First-principles data

| Crystal | Symmetry | System | Functional | 50% thermal conductivity accumulation frequency [cm-1] | 90% thermal conductivity accumulation frequency [cm-1] |
|---|---|---|---|---|---|
| Ta2Te3 | C2/m | at 300 K | r2SCAN+rVV10 | 33 | 83 |